- outward diffusion of C at the Ir(100) surface, 1.7 C atoms/nm², from its most stable site up to 2.15 Å deep to that on the surface: r2SCAN+rVV10 + harmonic transition-state theory on rescaled rev-vdW-DF2 geometries and vibrations (remark: the real surface reconstructs, unlike this one) log10 of the rate constant in s⁻¹ (200 °C) 12.4, log10 of the rate constant in s⁻¹ (300 °C) 12.5, log10 of the rate constant in s⁻¹ (400 °C) 12.6